DFT results

solid Cu2(iPr-guan)2, molecular crystal, space group C2221, 2 formula units per primitive cell by r2SCAN-D4//rev-vdW-DF2 (remark: the same calculation in rev-vdW-DF2 missed its lab check on differences between like compounds; melting and decomposition are ignored; this method overstates metal-organics' vapor pressures, on average over tenfold) → log₁₀[p_vap(25 °C)/Pa] -2.8, log₁₀[p_vap(100 °C)/Pa] 1.3, log₁₀[p_vap(150 °C)/Pa] 3.2, log₁₀[p_vap(200 °C)/Pa] 4.7, temperature for a sublimation pressure of 1 Torr 393 K
added Mo atom in a-Nb2O5, charge 0, mean over cells' lowest sites by r2SCAN+rVV10 on r2SCAN geometries (remark: not checked against measurements; a learned potential made the glass) → solution energy relative to bulk Mo 0.59 eV, insertion energy relative to an isolated Mo atom -5.39 eV
gas-phase reaction cyclo[C(CH2CH3)CH2CH2CH2CH] → cyclo[C(CH2CH3)CHCH2CHCH] + H2 by optB88-vdW//PBE0-D3(BJ) (remark: not checked against measurements) → enthalpy of reaction at 298 K 85.4 kJ mol⁻¹
Si2Ti (No. 70), F diffusing interstitially, at the highest saddle for diffusion in three dimensions, F next to 1 Si and 1 Ti by r2SCAN → shortest fluorine-silicon distance 1.73 angstrom, shortest fluorine-titanium distance 1.98 angstrom, distance from F to the nearest ideal Si lattice site 1.23 angstrom, F jump distance 1.74 angstrom
wurtzite AlN with B on 8.33% of the cation sites and Lu on 8.33% of the cation sites, stress-free, one quasi-random Al40B4Lu4N48 cell by r2SCAN+rVV10 → mass density 4.140 g/cm³, effective IR-active phonon frequency for E ⊥ c 624 cm-1, effective polar phonon frequency (∥ c) 575 cm-1
amorphous InGaZnO4, Zn atom (neighbours O at 1.93, 1.97, 2.01 and 2.10 Å; nearest metal Zn at 3.05 Å; 4.52 Å from the defect) at an O vacancy holding one H (charge 0; as H on metal; the missing O was bonded to 2 Ga and 1 Zn; nearest metals Ga at 1.9 Å, Zn at 2.5 Å, Ga at 2.9 Å, Ga at 3.0 Å and In at 3.6 Å) by LAK on r2SCAN geometries (remark: not checked against measurements; a learned potential made the glass; the isotropic part lacks core polarization; this form is never the stable one in HSE06) → A_iso(⁶⁷Zn) 11.8 MHz, ⁶⁷Zn hyperfine coupling Axx (smallest-magnitude principal value) 10.8 MHz, principal ⁶⁷Zn hyperfine coupling constant of intermediate magnitude 11.5 MHz, ⁶⁷Zn hyperfine principal value (largest in magnitude) 13.1 MHz
the reaction 13/3 AlH3(N(CH3)3)(g) + TiI4(g) → Al3Ti(s) + 4/3 AlI3(g) + 13/3 N(CH3)3(g) + 13/2 H2(g) by ωB97M-V with measured sublimation enthalpies and rev-vdW-DF2's formation energy of the solid (remark: this method missed its lab check) → change in enthalpy on reaction, ΔH, at 298 K -1.51 eV
the reaction CH3N(CH2)CH2C(CH2)O* + O* → CH2N(CH2)CH2C(CH2)O* + OH* on Cu(111) by optB88-vdW//rev-vdW-DF2 (remark: not checked against measurements) → ΔE of reaction with adsorbates at infinite separation 0.06 eV
the gas-phase oxidative addition Rh(acac)(cod) + H2 → RhH2(acac)(cod), acac: acetylacetonate, cod: 1,5-cyclooctadiene by ωB97M-V//ωB97X-D3(BJ) (remark: this method missed its lab check on transition metals' reaction enthalpies; a species has a lower, rearranged form) → ΔH_rxn at 298 K 50.2 kJ mol⁻¹, reaction free energy ΔG at 100 °C and 1 bar 91.4 kJ mol⁻¹, reaction free energy ΔG at 200 °C and 1 bar 103.1 kJ mol⁻¹, reaction free energy ΔG at 300 °C and 1 bar 114.9 kJ mol⁻¹, reaction free energy ΔG at 400 °C and 1 bar 126.9 kJ mol⁻¹
the gas-phase reaction Al(CH3)ClI → AlI + CH3Cl by RPBE//PBE0-D3(BJ) (remark: not checked against measurements) → enthalpy of reaction at 298 K 257.9 kJ mol⁻¹
AlMe3 adsorbed on β-Si3N4(0001) with 6.0 OH and 6.0 NH per nm², coverage 0.67 per nm², intact by r2SCAN+rVV10 (remark: the surface is metastable, as it has a lower form) → surface deformation energy 0.32 eV, molecular deformation energy on adsorption 0.25 eV, interaction energy between the deformed adsorbate and the deformed surface -1.75 eV, non-local van der Waals contribution to the adsorption energy -0.33 eV
alpha-quartz O2Si, H_{i}-F_{O} associate, charge +1, spin 1/2, about C1 symmetry, nucleus: Si with 3 O at 1.57 to 1.59 Å and 1 F at 1.79 Å, 1.98 Å from the atom with the most spin by PBEsol on HSE06 geometries (remark: this charge is never the stable one; the isotropic part lacks core polarization) → Fermi-contact hyperfine coupling a for silicon-29 10.9 MHz, axial spin-dipolar term b of the ²⁹Si A-tensor (A∥ = a_iso + 2b) -3.27 MHz
CH3C(CH)NH* on Si-terminated CoSi2(111) by rev-vdW-DF2 → shortest adsorbate-to-substrate C–Si bond distance 1.94 angstrom, shortest adsorbate-to-substrate C–Co bond distance 2.04 angstrom, shortest adsorbate-to-substrate N–Si bond distance 1.83 angstrom, d_C–H of the adsorbed species 1.10 angstrom, length of the longest C-C bond within the adsorbed species 1.50 angstrom, d_C–N of the adsorbed species 1.33 angstrom
polar orthorhombic (Pca21) HfO2 with La on 12.5% of the cation sites, Ti on 6.25% of the cation sites and compensating vacancies on 3.12% of the O sites, stress-free, one quasi-random Hf26La4Ti2O62 cell, single domain, axis 1 the long one and 3 along the polarization as counted from fluorite by r2SCAN+rVV10 (remark: not checked against measurements; the polar phase is strongly distorted) → C44 73 GPa, C55 39 GPa, C66 82 GPa
the transition state of the gas-phase abstraction CuCl + H → Cu + HCl, doublet path by ωB97X-D3(BJ) → magnitude of ν_imag 1030 cm-1, d(Cu–H) of the additional bond between the reactants 1.58 angstrom, Cu-H MBO (additional reactant–reactant bond) 0.63, Hirshfeld fragment charge (first reactant) 0.01 e, net spin population on the first reactant fragment 0.84
O-bound (ethylcyclopentadienyl)ruthenium fragment from the reaction of (EtCp)2Ru with surface O-H (byproduct EtCpH) on amorphous Ta2O5 having 4.7 OH per nm², H2 adsorbed, 1.27 nm² cell by r2SCAN+rVV10 (remark: one patch of a glass that a learned potential made; the adsorbed molecule has a nearly broken bond; the slab has a lower form) → Δμz of the cell on adsorption, with z along the outward normal and positive meaning positive end outward 0.03 e Å, ZPVE contribution to the adsorption energy 0.15 eV, harmonic adsorption entropy at 250 °C and 1 bar -126 J/(mol K)
chlorine-assisted abstraction HCOOH* + Cl* → HCOO* + HCl* on Rh(111) precovered with 6.0 Cl per nm², 1.01 nm² cell by rev-vdW-DF2 (remark: not checked against measurements) → ΔE of reaction with adsorbates at infinite separation 0.42 eV
zinc-blende InAs (F-43m), S on As's site, charge +1, no free-carrier scattering by r2SCAN + T-matrix and Boltzmann transport (remark: this method missed its lab check on dopants that give free carriers; the defect's scattering is probably a little low; the host's gap nearly or wholly closes in this functional) → 300 K lattice thermal conductivity at a defect density of 1E17 cm-3 24.2 W m-1 K-1, phonon thermal conductivity at 300 K and a defect density of 1 × 10¹⁸ cm⁻³ 24.1 W m-1 K-1, lattice heat conductivity for 1 × 10¹⁹ defects per cubic centimeter at 300 K 23.6 W m-1 K-1, κ_latt(300 K) at a defect concentration of 1×10²⁰ cm⁻³ 20.4 W m-1 K-1, lattice thermal conductivity κL (300 K, 1e21 defects/cm³) 12.1 W m-1 K-1
Si2V (No. 180), Pt_{Si} by r2SCAN (remark: not checked against measurements) → formation energy relative to the most stable Pt site in the extreme V-rich limit, where a native defect has zero formation energy 0.00 eV, formation energy relative to the most stable Pt site in the extreme Si-rich limit, where a native defect has zero formation energy 4.03 eV, E_f − E_f,min for Pt sites at mid-range chemical potentials 1.40 eV
aluminum ad-atom on a free-standing GaSe sheet one layer thick by HSE06 (remark: not checked against measurements) → neutral-state formation energy with face-centred cubic aluminum as the reference phase 2.77 eV
Zn-Zr co-doped wurtzite GaN with 16.7% Zn and 16.7% Zr on the cation sites, (0001) film at -2% biaxial strain, one quasi-random Ga32Zn8Zr8N48 cell, single domain by r2SCAN+rVV10 (remark: not checked against measurements) → C11 310 GPa, C12 156 GPa, C13 124 GPa, C33 310 GPa, C44 67 GPa
polar Pca2₁ ZrO2 containing Al on 6.25% of cation sites together with compensating O-site vacancies on 1.56% of O sites, (001) film at 0% biaxial strain, one quasi-random Zr30Al2O63 cell, single domain, axis 1 the long one and 3 along the polarization as counted from fluorite by r2SCAN (remark: not checked against measurements) → d33,f (clamped film, out-of-plane) -2.71 pm/V
Si2Zr (No. 63), V_{Si}, site of multiplicity 4 and symmetry m2m, lowest such form found by RPBE + dilute-defect thermodynamics with r2SCAN vibrations (remark: the same calculation in r2SCAN missed its lab check on diffusion in compounds) → log10 of the equilibrium defect concentration per lattice site at 400 °C in the stoichiometric crystal -7.4, log10 of the equilibrium defect concentration per lattice site at 400 °C with 0.2 at.% excess Si -9.9, log10 of the equilibrium defect concentration per lattice site at 400 °C with 0.2 at.% excess Zr -2.2
Al2O3, recoiling Al atom, corundum structure, bonded to 6 O, 190-atom cell at 0 K, kicked about 3° off [11-20], 29° from pointing at a bonded neighbour, on a line that passes 0.2 Å from the Al atom 4.8 Å ahead, one trajectory after a recoil of 42.8 eV by r2SCAN molecular dynamics → time of maximum potential energy 31.7 fs, PKA displacement at the potential energy maximum 2.41 angstrom, closest approach between any two aluminum atoms in the cell 1.78 angstrom, shortest Al-O interatomic distance in the supercell during the trajectory 1.25 angstrom, closest approach between any two oxygen atoms in the cell 1.73 angstrom
initially bare Si(100), with buckled dimers (p(2×2)), after adsorbing 13.5 Br per nm², removal of one surface atom as SiBr2(g), 1.18 nm² cell by RPBE//r2SCAN+rVV10 (remark: not checked against measurements; a rebuilt layer, which a real surface needn't reach; an upper bound) → minimum removal energy over the sites sampled, any ligands coming from the surface 0.35 eV
Ru(0001) (clean surface), tetrakis(ethylmethylamido)hafnium adsorbed on a full inhibitor layer of bis(dimethylamino)dimethylsilane (bound by SiMe2(NMe2)2 → SiC6H17N2* + ½ H2; 1.9 per nm²), 1.57 nm² cell by transition-state theory on r2SCAN+rVV10 (remark: not checked against measurements; with estimated vibrations) → base-10 logarithm of the rate constant for desorption of the intact molecule in s⁻¹ at 150 °C 11.9
the Al vacancy on Al-terminated D023 Al3Zr(112), ideal cut, lowest-energy termination by PBEsol (remark: not checked against measurements) → 300 °C effective formation energy referred to the bulk crystal at stoichiometry 1.27 eV
an isolated pair of neutral As and Zr atoms, lowest electronic state found, relative to the separate atoms by scalar-relativistic ωB97M-V (remark: not checked against measurements) → interatomic potential at 1.3 Å 44.95 eV, interatomic potential at 1.4 Å 29.43 eV, interatomic potential at 1.5 Å 18.42 eV, interatomic potential at 1.6 Å 10.82 eV, interatomic potential at 1.8 Å 2.154 eV, interatomic potential at 2 Å -1.576 eV
amorphous InGaZnO_x (In/Ga/Zn molar ratio 1/3/2), In atom (neighbours O at 2.08, 2.08, 2.14, 2.31 and 2.31 Å; nearest metal Zn at 3.17 Å; 4.2 Å from the defect) at an O vacancy (charge +1; the missing O was bonded to 2 In and 2 Zn; nearest metals In at 1.9 Å, In at 2.3 Å, Zn at 2.3 Å, Zn at 2.4 Å and Zn at 3.4 Å) by HSE06 on r2SCAN geometries (remark: a learned potential made the glass; this form is never the stable one in HSE06) → s-channel spin population in the atom's projector augmented-wave sphere 0.014 electrons, p-orbital spin population in the atom's PAW sphere 0.005 electrons, net spin of d character in the atom's projector augmented-wave sphere 0.000 electrons
bare m-ZrO2(-111) surface, ordered monolayer of the thiol C2H6S (R-SH → RS* + H*, R = ethyl, H* on a surface anion), 4.51 molecules per nm², 2 per cell by rev-vdW-DF2 (remark: this kind of calculation missed its lab check; protons moved, so the layer isn't quite the equation's product) → monolayer height, measured from the uncoated surface's highest atom to the molecules' highest atom with H omitted 3.8 angstrom
an extra Li atom in phosphosilicate glass with one P to eight Si, Fermi level at mid-gap by HSE06 on r2SCAN geometries (remark: not checked against measurements; the glass is a bond-switching model) → minimum-energy charge state q 1 e
wurtzite AlN, C_{N}, charge 0, spin 1/2, about Cs symmetry, nucleus: N with 4 Al at 1.89 to 1.92 Å, 3.01 Å from the atom with the most spin, mean of 2 alike by r2SCAN on HSE06 geometries → ¹⁴N nuclear quadrupole coupling constant 0.26 MHz, net spin within the atom's Voronoi cell 0.052 electrons